Computed values

According to r2SCAN+rVV10, Ti(NMe2)4 adsorbed on chlorinated rutile TiO2(110), with 2.6 terminal Cl and 2.6 bridging Cl per nm² (adsorbed without dissociation, 0.87/nm²) (remark: the gap nearly closes, so it's sensitive to the cell and method) has a minimum H-Ti distance between adsorbate H and surface Ti of 2.54 Å and a largest Ti-N bond length change upon adsorption of 0.066 Å.
At the r2SCAN molecular dynamics level, one impact of a neutral 50 eV Ar atom on clean m-HfO2(-111) (incident at 75° from the normal, on a line that passes 0.52 Å from O at the top and 1.84 Å from Hf 0.9 Å below the top, slab at 0 K, depths below the host's highest atom, negative above it) (remark: one trajectory, not a mean) shows a kinetic energy of the impinging particle at a simulation time of 112.5 fs of 21.66 eV.
According to LAK on r2SCAN geometries, a Ga atom (bonded to 4 O; 3.53 Å from the defect) at interstitial H (charge -1; as a hydroxyl; nearest metals Ga at 2.3 Å, Zn at 2.4 Å, Ga at 2.6 Å, Ga at 2.7 Å and Zn at 2.8 Å) in gallium zinc oxide (amorphous, 1 Ga per 2 Zn) (remark: such values missed their lab check; a learned potential made the glass; it may ionize in a larger cell; metals trap two of the electrons, and in HSE06 such forms are almost never as stable as charge +1; the sign means little, as η is near 1) has a nuclear quadrupole coupling constant C_Q of ⁷¹Ga of -16.8 MHz.
At the PBEsol on rescaled r2SCAN geometries level, one Ar atom captured by the Si monovacancy in ruthenium monosilicide (RuSi) in Pm-3m, No. 221 (Ar adjacent to 8 Ru and 6 Si, E_f(vacancy) included, reference states: Ar gas for the solute, pure Si for the removed atom) (remark: not checked against measurements) shows a heat of solution without zero-point correction of 7.31 eV and a solution energy including r2SCAN zero-point energy of 7.36 eV.
At the LAK on r2SCAN geometries level, an H atom (neighbours Ga at 1.66 Å (which has 4 O), Zn at 1.91 Å (5 O); nearest O at 2.47 and 2.56 Å) at interstitial H (charge -1; as H on metal; nearest metals Ga at 1.7 Å, Zn at 1.9 Å, Ga at 2.5 Å, Ga at 2.6 Å and Ga at 3.2 Å) in amorphous multicomponent oxide with In, Ga and Zn cations in a mole ratio of 1:4:1 (remark: such values missed their lab check, which had only other elements; a learned potential made the glass; usually not the lowest form at this charge) shows a ²H quadrupole coupling C_Q (eQV_zz/h) of 0.058 MHz and a η (EFG) of 0.08.
According to optB88-vdW on rev-vdW-DF2 geometries, an ordered monolayer of the thiol C7H8S (R-SH → RS* + ½ H2, R = benzyl) on bare Ir(111) surface (grafting density 3.93 molecules/nm², 2 per simulation cell) (remark: not checked against measurements; noisy by about 0.05 eV) has a substrate work function before coating of 5.78 eV.
At the HSE06 level, an O vacancy with added NH near the interface of orthorhombic Hf0.5Zr0.5O2(100) on amorphous SiO2 (in orthorhombic Hf0.5Zr0.5O2, 0.3 Å from interface 1) (remark: one site in one model; this method missed its lab check) shows an a_iso (17O, atom with the most spin, q = +1) of -68.9 MHz.
At the r2SCAN on HSE06 geometries level, Re on Al's site in α-Al2O3 in R-3c (charge -1, spin 1/2, about C1 symmetry, nucleus: O with 3 Al at 1.81 to 1.93 Å and 1 Re at 2.09 Å, 2.09 Å from the atom with the most spin) shows a ¹⁷O NQCC of 2.79 MHz and a site spin magnetisation (Voronoi-cell integration) of 0.050 electrons.
According to r2SCAN ΔSCF on r2SCAN+rVV10 geometries, a surface N atom (bonded to H and 2 Si, and to Hf of the adsorbate; 0.7 Å below the adsorbate-free surface's top heavy atom) beside intact adsorbed Hf(NMe2)4 on amorphous Si3N4 surface bearing 4.3 F nm⁻² and 4.3 NH nm⁻² (θ = 0.86 nm⁻²) (remark: its lab check passed, but had no case like this; one small patch, and a learned potential made the glass; the surface is metastable, as it has a lower form) has a N 1s binding energy (referenced to the vacuum level of the adsorbate-free surface, calibrated to one measured line) of 403.06 eV, a N 1s BE shift from the substrate signal of 0.25 eV, a N 1s initial-state shift vs. the substrate line of 0.21 eV and a core-hole screening contribution to the N 1s BE shift relative to the substrate signal of 0.04 eV.
According to HSE06 on r2SCAN geometries, an In atom (bonded to 6 O; 3.84 Å from the defect) at interstitial H (charge +1; as a hydroxyl; nearest metals In at 2.6 Å, Ga at 2.7 Å, In at 2.7 Å, In at 3.3 Å and In at 3.4 Å) in amorphous In-Ga-Zn oxide (In:Ga:Zn = 10:1:1) (remark: such values missed their lab check, which had only other elements; a learned potential made the glass; includes a lasting rearrangement of the glass) has a ¹¹⁵In C_Q of -217 MHz.
According to HSE06, (V_O + H) near the interface of amorphous SiO2 with overlying monoclinic HfO2(001) (0.8 Å from interface 2 in m-HfO2) (remark: one site in one model; shallow levels aren't counted; the passivant doesn't stay bonded at the defect; includes a wider rearrangement of the stack; its depth differs with its charge) has a favored charge state at EF = EV of monoclinic HfO2 of 3 e and a charge state of lowest formation energy, Fermi level at the CBM of monoclinic HfO2 of -1 e.
According to r2SCAN+rVV10, a freestanding (111)-oriented Hf0.5Zr0.5O2 thin film 6 cation layers thick, cut from the ferroelectric orthorhombic Pca2_1 phase (polar axis c, Hf and Zr in alternate planes, with 1 × (OH⁻ added on the positive face and H⁺ added on the negative face), doped with 2 Y for Hf and 1 O vacancy per 45 Å² cell, dopants in the middle layers) (remark: not checked against measurements; the doped film is only metastable) has a solution energy relative to bixbyite Y2O3 and monoclinic HfO2 of 0.357 eV per Y.